Simulation summary

1. BaFeP(100) slab [P4/nmm], 9.5 Å thick film: DFT-PBEsol computed E<sub>gap</sub> 0.0 eV
2. aluminium diboride (AlB<sub>2</sub>), film, in (10-11) orientation,, thickness ≈ 10 Å, Mn substituted for the outermost Al: DFT (LDA) E<sub>vac</sub> − E<sub>F</sub> 4.9 eV
3. MnFe<sub>2</sub>Al [I4/mmm], vanadium on the Fe site, 1/16 substitution: DFT-PBEsol a 3.974 Å, c-axis lattice parameter 5.613 Å, average of the 8 shortest interatomic distances from the doping site 2.461 Å, ΔV/V (per-atom volumes) 1.197 %
4. Au<sub>2</sub>Al, film, in (110) orientation,, thickness ≈ 10 Å, Ag substituted for the outermost Au: DFT-HSE06 E<sub>vac</sub> − E<sub>F</sub> 4.3 eV
5. LaIrIn<sub>2</sub>(001) slab [Cmcm], 4.1 Å thick film: DFT-PBEsol N(E) within ~0.2 eV of E<sub>F</sub> 1.388 states/eV per atom
6. RhZn<sub>2</sub>Al<sub>6</sub>(10-10) slab [P-62m], 6.1 Å thick film: r2SCAN+D3(BJ)-ATM E<sub>vac</sub> − E<sub>F</sub> 4.5 eV
7. Sr<sub>8</sub>Sn<sub>6</sub>SiGe [Fmm2]: DFT (LDA) (remark: doubtful: it includes the strain energy of another functional's geometry) Sr<sub>4</sub>Sn<sub>3</sub>Si–Sr<sub>4</sub>Sn<sub>3</sub>Ge mixing energy (Pmm2 endmembers as reference) -0.192 meV/atom
8. Rh<sub>5</sub>Si<sub>3</sub>(010) slab [Pbam], 10.1 Å thick film: DFT-r2SCAN N(E) within ~0.2 eV of E<sub>F</sub> 0.557 states/eV per atom
9. MoTe2 [P-6m2], sheet, 1 layer: GLLB-SC computed E<sub>gap</sub> 1.6 eV; vs expt.: MoTe2 (phase not stated): optical gap 1.1 eV (monolayer, A-exciton energy)
10. FeRuAl<sub>6</sub> [Pmn2<sub>1</sub>]: DFT-HSE06 avg. distance from Ru to its 9 NNs 2.511 Å
11. ordered AlAs<sub>0.8</sub>Sb<sub>0.2</sub> [Imm2]: DFT-PBEsol elastic-constant Debye temperature T<sub>D</sub> 355.3 K
12. Ti6C2O [P42/mnm], (001) surface, 4.6 Å film: DFT-HSE06 E<sub>vac</sub> − E<sub>F</sub> 3.6 eV
13. ordered Mg<sub>0.5</sub>Cd<sub>0.5</sub>Se(010) slab [Cm], 8.5 Å thick film: DFT (LDA) computed E<sub>gap</sub> 2.0 eV
14. Ca<sub>3</sub>Ni<sub>4</sub>Cu<sub>4</sub> [I-42m], Ag on the Cu site, 1/12 substitution: OFR2 (remark: doubtful: it includes the strain energy of another functional's geometry) ΔE<sub>sub</sub> 0.1 eV
15. In<sub>3</sub>Al<sub>2</sub>N<sub>3</sub>P<sub>2</sub> [Cm]: OFR2 (remark: doubtful: it includes the strain energy of another functional's geometry) E<sub>form</sub> -0.4 eV atom⁻¹
16. Th<sub>2</sub>Al<sub>2</sub>C<sub>3</sub>(010) slab [Pnnm], 5.8 Å thick film: optPBE-vdW (remark: doubtful: it includes the strain energy of another functional's geometry) surface formation energy 2.0 J/m^2
17. tetragonal SiS2 [I-42d], Sb substituting for Si, 1 in 8: DFT-HSE06 computed widest DOS gap near the Fermi level E<sub>F</sub> 1.508 eV, computed highest occupied to lowest unoccupied eigenvalue gap 0.631 eV, cell spin magnetic moment 1 μB, largest single-site spin moment (m<sub>max</sub>) 0.134 μB
18. Heusler TiCo<sub>2</sub>Si(110) slab, 6.0 Å thick film: vdW-DF2 net spin moment 0.0 μB/atom
19. Fe6PdNi5 [Cmmm], (010) surface, 15.9 Å film: DFT-PBEsol N(E) within ~0.2 eV of E<sub>F</sub> 0.793 states/eV per atom, near-E<sub>F</sub> spin polarization -50.29 %, largest single-site spin moment (m<sub>max</sub>) 2.998 μB
20. Ru3Co2Ni2 [Cm], (010) surface, 3.9 Å film: HISS (remark: doubtful: the run may have ended in a false, metastable or unconverged electronic or spin state) N(E) within ~0.2 eV of E<sub>F</sub> 0.198 states/eV per atom, near-E<sub>F</sub> spin polarization -6.10 %, largest single-site spin moment (m<sub>max</sub>) 2.436 μB
21. MgTiF6 [R-3], Au substituting for Mg, 1 in 4: DFT-r2SCAN a 5.206 Å, c-axis lattice parameter 13.66 Å, average of the 6 shortest interatomic distances from the doping site 2.199 Å
22. Au5Zn2Ga2, (001) film, about 10 Å thick (on the ordered crystal's own axes), with Ag for the outermost Au: DFT-r2SCAN N(E) within ~0.2 eV of E<sub>F</sub> 0.237 states/eV per atom
23. Mg<sub>2</sub>Sc<sub>3</sub>Ag [P4/mmm]: DFT-r2SCAN atomic volume 22 A^3/atom
24. TiVO<sub>4</sub>(001) slab [C2/m], 6.2 Å thick film: DFT-PBEsol net spin moment 0.1 μB/atom